Computed values

Q: What does GGA-PBEsol give for Sr₂AgAu₃Al₆ (P-6m2)?
A: The vL (polycrystal) is 4.479 km s⁻¹, the aggregate shear-wave velocity VS is 2.513 km s⁻¹ and the Debye temperature ΘD from the average sound velocity is 308.7 K.

Task: estimate the HSE12s result for In₂AlNSb₂ (P3m1) (remark: without LO-TO splitting).
Answer: highest Γ-point phonon frequency 712 cm⁻¹

Q: What does LDA give for CsRb₂Au₃P₂ (R-3m)?
A: The volume per atom is 26.5 Å3/atom.

Q: What does GGA-PBEsol give for Nb2Ru (C2/m)?
A: The a-axis lattice constant is 4.503 angstrom, the cell length b is 4.510 angstrom, the cell parameter along the c axis is 5.283 angstrom, the crystal density is 9.809 g/cc, the average nearest-neighbor distance is 2.738 angstrom and the average bond length from Nb to its 8 closest atoms is 2.770 angstrom.

Q: What does HSE give for CrMoSi₃C₅ (R3m)?
A: The enthalpy of formation is 0.18 eV atom⁻¹.

Task: estimate the BLYP result for Li₂B (R-3m) (on the lattice of Mg2B).
Answer: calculated band gap 0.00 eV

Q: What does GGA-PBEsol give for TiAg₃ (P6₃/mmc) (+1% biaxial strain in the (0001) plane)?
A: The calculated band gap is 0.00 eV.

Q: What does LDA give for K3H2Br (P-3m1)?
A: The isotropic shear modulus μ (Hill approximation) is 10.54 GPa, the Young's modulus E in the Hill approximation is 26.21 GPa, the C11 is 29.33 GPa, the C12 is 10.65 GPa and the C13 is 11.42 GPa.